{"compound": "TaNbSi2C4", "space_group": "P3m1", "system": "(10-10) biaxial strain, ε = -1.5%", "method": "TM", "average volume per atom [Å3/atom]": 11.9}